First-principles data

formula; case; functional; remark; result
α-cristobalite SiO2(101) with 4.9 single silanols per nm²; "reaction O-Hf(C5H5)2Cl* + H2O → O-Hf(C5H5)2(OH)* + HCl (co-reactant's ligand exchange; following O-H* + HfCp2Cl2 → O-Hf(C5H5)2Cl* + HCl; the grafted Hf is bonded to one O of the surface), 1.63 nm² cell"; HSE06-D3(BJ)//r2SCAN+rVV10; "r2SCAN+rVV10 missed its lab check on barriers; a higher saddle may lie on the way"; "Ea from the adsorbed state 1.25 eV; ΔE‡ measured from the infinitely separated reactants 0.54 eV; barrier for the back reaction out of an intermediate 0.50 eV; overall energy barrier including desorption (largest rise from any state to a later one) 1.33 eV"
OH-terminated a-Al₂O₃, 7.2 OH/nm²; etch step *Al + *OH + HF(g) + NH3(g) → *Al-F + H2O(g) + NH3(g) (HF turning OH into H2O, with NH3 as the proton's relay), surface unit cell of 1.11 nm²; r2SCAN+rVV10; "not checked against measurements; a barrierless path may exist; one patch of a glass that a learned potential made; the surface is metastable, as it has a lower form"; "Ea from the adsorbed state 0.34 eV; relative energy of the transition state, with the separated reactants as zero -1.38 eV; reverse barrier from the adsorbed products 0.48 eV; overall barrier including desorption (largest rise from any state to a later one) 1.20 eV"